DFT results

Fe3Ir [Fm-3m, cubic] / OFR2 / net magnetic moment 2.29 μB per atom
TaVMn2Co4 [P4/mmm, tetragonal] / r²SCAN / net magnetic moment 1.50 μB per atom
TlCoBiCl6 [P312, trigonal] / PBEsol / net magnetic moment 0.33 μB per atom
EuNiSi2 [Cmcm, orthorhombic], (0 0 1) surface, d_slab = 4.0 Å / vdW-DF2 (remark: not the ground state) / net magnetic moment 1.77 μB per atom
LaCrAs2 [R-3m, rhombohedral], (11-20) surface, d_slab = 6.0 Å / WC / net magnetic moment 0.79 μB per atom
FeB2, (10-10)-oriented film, ~10 Å thick, outermost Fe replaced by Mn / SCAN+rVV10 (remark: doubtful) / net magnetic moment 0.14 μB per atom
NdY3S6 [P21/m] / HSE06 / net magnetic moment 0.30 μB per atom
Mg2MnNi3 [P63/mmc], (10-10) surface, 12.7 Å film / HISS / net magnetic moment 0.91 μB per atom
Pt4PdNi5 [P4/mmm], (101) surface, 10.6 Å film / r²SCAN / net magnetic moment 0.65 μB per atom
LiIrF6 [R-3, rhombohedral] / r²SCAN / net magnetic moment 0.25 μB per atom
FePd2O6 [P-31m, trigonal] / PBEsol+SOC / net magnetic moment 0.22 μB per atom
BaIrRhCu [R3m, rhombohedral] / BEEF-vdW / net magnetic moment 0.18 μB per atom